Calculated properties

r²SCAN+rVV10 run on BaTeSe in Cc, No. 9 (remark: without LO-TO splitting) finished: top zone-centre optical mode = 177 1/cm
r²SCAN with spin–orbit coupling run on Li3TeO4H in P21/m, No. 11, holes finished: 300 K Seebeck coefficient when doped to 1e+18 carriers per cubic centimeter = 652 μV/K, 300 K Seebeck coefficient when doped to 1e+19 carriers per cubic centimeter = 454 μV/K, 300 K Seebeck coefficient when doped to 1e+20 carriers per cubic centimeter = 261 μV/K, 300 K Seebeck coefficient when doped to 1e+21 carriers per cubic centimeter = 100 μV/K
r2SCAN meta-GGA run on Y2Ti2O7 in C2/m finished: max. polar LO freq. = 933 1/cm
r²SCAN+U run on AgNiF3 (silver nickel fluoride) in Cmcm, No. 63 finished: vibrational Helmholtz free energy at 50 K = 43 meV per atom, vibrational Helmholtz free energy at 100 K = 40 meV per atom, vibrational Helmholtz free energy at 200 K = 25 meV per atom, vibrational Helmholtz free energy at 298 K = 0.0 meV per atom, vibrational Helmholtz free energy at 600 K = -116 meV per atom, vibrational Helmholtz free energy at 1000 K = -328 meV per atom
r2SCAN meta-GGA run on ZnEuSbF in P4/nmm, No. 129 finished: rms vibrational amplitude of europium along a single axis at T = 298 K = 0.111 angstrom, rms vibrational amplitude of zinc along a single axis at T = 298 K = 0.128 angstrom, rms vibrational amplitude of antimony along a single axis at T = 298 K = 0.108 angstrom, rms vibrational amplitude of fluorine along a single axis at T = 298 K = 0.116 angstrom
r²SCAN+U run on LiCeO2 in P21/c (remark: without LO-TO splitting) finished: top zone-centre optical mode = 570 1/cm
r²SCAN+U run on Ca4MnF10 in R-3m finished: formation energy per atom = -3.99 eV per atom
r²SCAN and r²SCAN+rVV10 run on Mg4Te3S in Pmn21, No. 31 (remark: signs depend on the cell's orientation) finished: electronic contribution to the Pockels coefficient r33 = 0.71 pm/V, electronic contribution to the Pockels coefficient r51 = -0.51 pm/V, electronic contribution to the Pockels coefficient r42 = -0.53 pm/V, electronic contribution to the Pockels coefficient r23 = -0.54 pm/V, electronic contribution to the Pockels coefficient r13 = -0.52 pm/V
r2SCAN meta-GGA run on Ba5B3O9CN in C2221, No. 20 finished: rms vibrational amplitude of barium along a single axis at T = 0 K = 0.039 angstrom, rms vibrational amplitude of boron along a single axis at T = 0 K = 0.056 angstrom, rms vibrational amplitude of carbon along a single axis at T = 0 K = 0.087 angstrom, rms vibrational amplitude of oxygen along a single axis at T = 0 K = 0.066 angstrom, rms vibrational amplitude of nitrogen along a single axis at T = 0 K = 0.090 angstrom
r²SCAN+rVV10 run on Hg2Ge2As3P in C2, No. 5 finished: average on-site force constant of Hg = 79 N/m, average on-site force constant of Ge = 178 N/m, average on-site force constant of As = 157 N/m, average on-site force constant of P = 167 N/m
r²SCAN with spin–orbit coupling run on alpha-zirconium diiodide, holes (remark: The undoped crystal's own electrons and holes change the coefficient by 10 μV/K or more up to 10¹⁸ per cm³ at 300 K, up to 10²⁰ at 600 K and up to 10²⁰ at 900 K, and the second set's often at heavier doping and lower temperature too. Those values, of which some even have their sign reversed, hang on the gap, and on giving electrons and holes the same relaxation time. r2SCAN usually makes a gap too narrow. HSE06 gives these bands a gap of 0.64 eV) finished: 300 K Seebeck coefficient when doped to 1e+18 carriers per cubic centimeter = 422 μV/K, 300 K Seebeck coefficient when doped to 1e+19 carriers per cubic centimeter = 331 μV/K, 300 K Seebeck coefficient when doped to 1e+20 carriers per cubic centimeter = 151 μV/K, 300 K Seebeck coefficient when doped to 1e+21 carriers per cubic centimeter = 41 μV/K
r2SCAN meta-GGA run on Y6MoO12 (yttrium molybdenum oxide) in R-3, No. 148 finished: per-axis u_rms of O at T = 0 K = 5.6 pm, per-axis u_rms of O at room temperature = 8.1 pm, per-axis u_rms of Y at T = 0 K = 3.6 pm, per-axis u_rms of Y at room temperature = 6.9 pm, per-axis u_rms of Mo at T = 0 K = 3.1 pm, per-axis u_rms of Mo at room temperature = 6.0 pm
HSE06 with spin–orbit coupling run on Ag2HgI4 in I-4, holes finished: 900 K Seebeck coefficient when doped to 1e+18 carriers per cubic centimeter = 671 μV/K, 900 K Seebeck coefficient when doped to 1e+19 carriers per cubic centimeter = 473 μV/K, 900 K Seebeck coefficient when doped to 1e+20 carriers per cubic centimeter = 280 μV/K, 900 K Seebeck coefficient when doped to 1e+21 carriers per cubic centimeter = 111 μV/K
r²SCAN+rVV10 and r²SCAN run on CdMgTeSe in R3m, No. 160 (remark: signs depend on the cell's orientation) finished: piezoelectric coefficient d15 = -0.2 pC/N, piezoelectric coefficient d22 = 3.9 pC/N, piezoelectric coefficient d31 = 2.4 pC/N, piezoelectric coefficient d33 = -5.5 pC/N
r²SCAN+rVV10 run on BaSn2S5 (barium tin sulfide) in Pccn, No. 56, at 300 K finished: 50% quantile of the κ_L-weighted phonon frequency distribution for a 100 nm grain size = 41 1/cm, 90% quantile of the κ_L-weighted phonon frequency distribution for a 100 nm grain size = 150 1/cm
HSE06 with spin–orbit coupling run on zirconium diselenide (ZrSe2) in R-3m, No. 166, holes finished: 300 K Seebeck coefficient when doped to 1e+18 carriers per cubic centimeter = 400 μV/K, 300 K Seebeck coefficient when doped to 1e+19 carriers per cubic centimeter = 216 μV/K, 300 K Seebeck coefficient when doped to 1e+20 carriers per cubic centimeter = 101 μV/K, 300 K Seebeck coefficient when doped to 1e+21 carriers per cubic centimeter = 28 μV/K